{"compound": "white tin (elemental tin)", "system": "uniaxial ε_[100] = +1.5%, ε⊥ = 0", "method": "DFT-PBEsol", "electronic density of states near the Fermi level (within about 0.2 eV) [states/eV per atom]": 0.477, "average Fermi velocity [10⁵ m/s]": 12.70, "strain-induced change in total energy [meV per atom]": 1.469, "uniaxial stress (+ tensile, − compressive) [GPa]": 1.160}
{"compound": "Mg2Lu3In", "space_group": "P-3m1, trigonal", "method": "r2SCAN+D3(BJ)-ATM", "electronic density of states near the Fermi level (within about 0.4 eV) [states/eV per atom]": 0.681}
{"compound": "ZrTiSi", "space_group": "Ima2, orthorhombic", "method": "DFT-PBEsol", "aggregate compressional wave velocity VP [km/s]": 6.965, "transverse wave speed cT in a polycrystalline solid [km/s]": 4.156, "elastic Debye temperature θD [K]": 531.9}
{"compound": "Rb2Ag2ThS4", "space_group": "C2/m", "method": "r2SCAN+D4", "remark": "doubtful: it includes the strain energy of another functional's geometry", "enthalpy of formation [eV/atom]": -1.42}
{"compound": "Y2Au2Te", "space_group": "Amm2, orthorhombic", "method": "r2SCAN-L", "electronic density of states near the Fermi level (within about 0.4 eV) [states/eV per atom]": 0.827}
{"compound": "CoPtSi", "space_group": "F-43m, cubic", "method": "DFT (LDA)", "volume [Å3/atom]": 13.1}
{"compound": "LaAuO", "space_group": "P4/nmm", "method": "DFT-r2SCAN", "a-axis lattice constant [angstrom]": 4.050, "unit cell dimension c [angstrom]": 7.564, "mass density [g/cc]": 9.421, "mean nearest-neighbour distance [angstrom]": 2.630}
{"compound": "KRbF4", "space_group": "Cmmm, orthorhombic", "method": "DFT-r2SCAN", "volume [Å3/atom]": 17.6}
{"compound": "CaTlInBr2Cl2", "space_group": "Cm, monoclinic", "method": "PET-OMAD-S (machine-learned potential)", "Hill shear modulus [GPa]": 7.03, "Young's modulus E in the Hill approximation [GPa]": 17.55, "largest normal-mode wavenumber at the simulation cell's Brillouin-zone center [cm^-1]": 230.4, "alloy formation enthalpy from the Cm parent compounds CaTlInBr4 and CaTlInCl4 [meV per atom]": 2.363, "Poisson's ratio (Voigt–Reuss–Hill average)": 0.249, "aggregate compressional wave velocity VP [km/s]": 2.161}
{"compound": "Pb3SnS4", "space_group": "C2/m, monoclinic", "method": "HISS", "calculated band gap [eV]": 0.63}
{"compound": "WMo2C3", "space_group": "Cm, monoclinic", "method": "DFT-HSE06", "electronic density of states near the Fermi level (within about 0.2 eV) [states/eV per atom]": 0.142}
{"compound": "Ag2CoAl3", "space_group": "P4/mmm, tetragonal", "method": "PET-OMat-S (machine-learned potential)", "volume [Å3/atom]": 15.0}